Task: estimate the DFT-PBEsol result for antiperovskite SnSr3O (space group Pm-3m, cubic).
Answer: bulk elastic modulus 49 GPa